Calculated properties

1. Sc2CS [R3m]: DFT-LDA electron effective mass m* 1.63 m₀
2. tetragonal strontium zirconate [I4/mcm, #140], -3% [110] uniaxial strain, lateral dimensions fixed: GGA-PBE electron effective mass m* 0.73 m₀